crystal & symmetry & system & method & result \\
\hline
AuGaLuSc & F$\bar{4}$3m, cubic & - & PET-OMat-S (machine-learned potential) & lowest Γ-point phonon frequency excluding acoustic modes (imaginary reported as negative) 37.04 cm⁻¹ \\
AlC$_3$Hf$_2$ & P$\bar{3}$m1, trigonal & - & PBEsol & average DOS within approximately ±0.2 eV of the Fermi level 0.446 states/eV per atom \\
InGa3O6 & R3 & +3% biaxial strain in the (0001) plane, other dimensions held & GFN1-xTB (tight binding) & strain energy per atom 18.12 meV atom⁻¹; average of the two in-plane principal stresses (tension taken as positive) 8.075 GPa \\
NbO$_4$Ti & Cmmm, orthorhombic & [001]–[010] shear strain: +1.12% & PBEsol & average DOS within approximately ±0.2 eV of the Fermi level 0.569 states/eV per atom; strain energy per atom 0.427 meV atom⁻¹; shearing stress 1.107 GPa \\